crystal  system  method  remark  average bond length dav of Te [Å]  min. Te bond length [Å]  effective coordination number (ECoN) of Te  maximum deviation of tellurium from its ideal crystallographic position [Å]  average bond length dav of Ti [Å]  min. Ti bond length [Å]
8-formula-unit anatase TiO2 supercell with 3 Te substituted for Ti  P1, one SQS, σij = 0  r2SCAN+rVV10  not checked against measurements; the anatase cell is partly reconstructed  1.965  1.899  3.5  0.56  1.900  1.784